First-principles data

crystal	space group	system	method	result
Y3FeAl3Sn2	P-62m	(10-10) surface, 6.2 Å film	r²SCAN	mean distance to the closest neighbouring atom 2.741 Å; z_max − z_min of the slab's atomic positions 4.668 Å; shortest interatomic distance 2.554 Å
Fe-Pt-Ni compound Fe2Pt2Ni3	C2/m	(100)-oriented surface, t_film = 8.1 Å	GGA-PBEsol	mean distance to the closest neighbouring atom 2.481 Å; z_max − z_min of the slab's atomic positions 7.129 Å; shortest interatomic distance 2.463 Å
Y6PdCu5	Cmmm	(010) surface, 7.3 Å film	r²SCAN	mean distance to the closest neighbouring atom 2.913 Å; z_max − z_min of the slab's atomic positions 4.921 Å; shortest interatomic distance 2.805 Å
Au-Ag-Sn compound Au3AgSn3	R-3	(10-11)-oriented surface, t_film = 12.9 Å	r²SCAN	mean distance to the closest neighbouring atom 2.741 Å; z_max − z_min of the slab's atomic positions 11.42 Å; shortest interatomic distance 2.703 Å
Fe-Pt compound Fe2Pt3	Fdd2	(100)-oriented surface, t_film = 6.9 Å	r²SCAN	mean distance to the closest neighbouring atom 2.562 Å; z_max − z_min of the slab's atomic positions 4.556 Å; shortest interatomic distance 2.534 Å
Sc-Zr-Ru-Ag compound ScZrRuAg	P4mm	(110)-oriented surface, t_film = 4.5 Å	r²SCAN	mean distance to the closest neighbouring atom 2.655 Å; z_max − z_min of the slab's atomic positions 2.333 Å; shortest interatomic distance 2.548 Å
LaYAgCu	P4mm	(110) surface, 5.0 Å film	r²SCAN	mean distance to the closest neighbouring atom 2.807 Å; z_max − z_min of the slab's atomic positions 2.897 Å; shortest interatomic distance 2.722 Å
Rb2CdZn2S4 (rubidium cadmium zinc sulfide)	C2/m	(010)-oriented surface, t_film = 3.9 Å	HSE	mean distance to the closest neighbouring atom 2.480 Å; z_max − z_min of the slab's atomic positions 3.962 Å; shortest interatomic distance 2.237 Å
Hf2GeN (11-20)	P63/mmc	t_film = 4.8 Å	r²SCAN	mean distance to the closest neighbouring atom 2.269 Å; z_max − z_min of the slab's atomic positions 3.150 Å; shortest interatomic distance 2.068 Å
Pd-Ni compound PdNi5	P-3m1	(10-10)-oriented surface, t_film = 8.8 Å	r²SCAN	mean distance to the closest neighbouring atom 2.423 Å; z_max − z_min of the slab's atomic positions 7.641 Å; shortest interatomic distance 2.382 Å
Hf-Zr compound HfZr2	P6/mmm	(10-10)-oriented surface, t_film = 8.6 Å	r²SCAN	mean distance to the closest neighbouring atom 2.923 Å; z_max − z_min of the slab's atomic positions 7.118 Å; shortest interatomic distance 2.820 Å
ZrHf2S4Se2	Cm	2D sheet, 1 layer thick	HSE06+D3	mean distance to the closest neighbouring atom 2.563 Å; thickness between the outermost atoms 3.047 Å; lattice parameter a 3.674 Å; cell length b 19.09 Å
Pt3VS3Se5	Cm	2D sheet, 1 layer thick	r2SCAN+D3(BJ)	mean distance to the closest neighbouring atom 2.418 Å; thickness between the outermost atoms 3.111 Å; lattice parameter a 3.573 Å; cell length b 12.17 Å
Zn2Ge3O8	-	(100)-cut slab, roughly 10 angstroms thick, using the ordered phase's crystallographic axes, outermost zinc atoms replaced by cadmium	GGA-PBEsol	mean distance to the closest neighbouring atom 1.896 Å; thickness between the outermost atoms 8.465 Å; shortest interatomic distance between a substituted site and the remainder of the film 2.036 Å
tin selenide (SnSe)	I4/mmm	(110)-oriented surface, t_film = 12.1 Å	r²SCAN	mean distance to the closest neighbouring atom 2.716 Å; z_max − z_min of the slab's atomic positions 9.017 Å; shortest interatomic distance 2.692 Å
Mn-Ni-Zn compound MnNi3Zn2	P-3m1	(10-10)-oriented surface, t_film = 3.5 Å	GGA-PBEsol	mean distance to the closest neighbouring atom 2.324 Å; z_max − z_min of the slab's atomic positions 2.670 Å; shortest interatomic distance 2.250 Å
TaNbO5 (tantalum niobium oxide)	P21/m	(010)-oriented surface, t_film = 3.8 Å	r²SCAN	mean distance to the closest neighbouring atom 1.850 Å; z_max − z_min of the slab's atomic positions 2.240 Å; shortest interatomic distance 1.807 Å
Li	-	(0001) film, about 15 Å thick, with Ag for the outermost Li	GGA-PBEsol	mean distance to the closest neighbouring atom 2.810 Å; thickness between the outermost atoms 11.68 Å; shortest interatomic distance between a substituted site and the remainder of the film 2.686 Å
ZrTiAs (zirconium titanium arsenide)	-	(100)-cut slab, roughly 8 Å in thickness, outermost Ti sites occupied by V	GGA-PBEsol	mean distance to the closest neighbouring atom 2.637 Å; thickness between the outermost atoms 5.836 Å; shortest interatomic distance between a substituted site and the remainder of the film 2.521 Å
In2BP3 (100)	I-4m2	t_film = 7.5 Å	r²SCAN	mean distance to the closest neighbouring atom 2.257 Å; z_max − z_min of the slab's atomic positions 6.237 Å; shortest interatomic distance 1.927 Å
Ca-Zn-Ga compound CaZnGa3	I4mm	(100)-oriented surface, t_film = 8.3 Å	r²SCAN	mean distance to the closest neighbouring atom 2.678 Å; z_max − z_min of the slab's atomic positions 6.664 Å; shortest interatomic distance 2.510 Å
V-W-Mo compound V2WMo2	R-3m	(0001)-oriented surface, t_film = 17.7 Å	r²SCAN	mean distance to the closest neighbouring atom 2.563 Å; z_max − z_min of the slab's atomic positions 16.38 Å; shortest interatomic distance 2.354 Å
Sr-Pd-In compound Sr2PdIn2	C2/m	(001)-oriented surface, t_film = 11.0 Å	r²SCAN	mean distance to the closest neighbouring atom 2.956 Å; z_max − z_min of the slab's atomic positions 8.359 Å; shortest interatomic distance 2.708 Å
diniobium carbide (Nb2C)	-	(010)-cut slab, roughly 8 Å in thickness, outermost Nb sites occupied by V	GGA-PBEsol	mean distance to the closest neighbouring atom 2.054 Å; thickness between the outermost atoms 6.002 Å; shortest interatomic distance between a substituted site and the remainder of the film 1.970 Å
Hg4MgSeTe4 (100)	Imm2	t_film = 9.1 Å	r²SCAN	mean distance to the closest neighbouring atom 2.713 Å; z_max − z_min of the slab's atomic positions 7.785 Å; shortest interatomic distance 2.555 Å
Sc6GeS5 (010)	C2/m	t_film = 16.5 Å	r²SCAN	mean distance to the closest neighbouring atom 2.588 Å; z_max − z_min of the slab's atomic positions 15.00 Å; shortest interatomic distance 2.475 Å
MnAsSe (001)	P21/c	t_film = 10.7 Å	GGA-PBEsol	mean distance to the closest neighbouring atom 2.295 Å; z_max − z_min of the slab's atomic positions 9.020 Å; shortest interatomic distance 2.237 Å
Ba-Sr-Au compound Ba2Sr6Au	Fm-3m	(111)-oriented surface, t_film = 7.0 Å	r²SCAN	mean distance to the closest neighbouring atom 3.313 Å; z_max − z_min of the slab's atomic positions 3.457 Å; shortest interatomic distance 3.053 Å
Ir-Rh-Al compound Ir5RhAl6	Cmmm	(010)-oriented surface, t_film = 12.7 Å	r²SCAN	mean distance to the closest neighbouring atom 2.536 Å; z_max − z_min of the slab's atomic positions 10.82 Å; shortest interatomic distance 2.477 Å
Sr-Pd-Ni-Al compound SrPdNiAl5	Imm2	(100)-oriented surface, t_film = 10.1 Å	r²SCAN	mean distance to the closest neighbouring atom 2.512 Å; z_max − z_min of the slab's atomic positions 8.224 Å; shortest interatomic distance 2.274 Å
PuRh3	Pm-3m	(111) surface, 4.5 Å film	r²SCAN	mean distance to the closest neighbouring atom 2.691 Å; z_max − z_min of the slab's atomic positions 2.655 Å; shortest interatomic distance 2.648 Å
MoSn5	I4/mcm	(100) surface, 3.6 Å film	r²SCAN	mean distance to the closest neighbouring atom 2.773 Å; z_max − z_min of the slab's atomic positions 2.026 Å; shortest interatomic distance 2.763 Å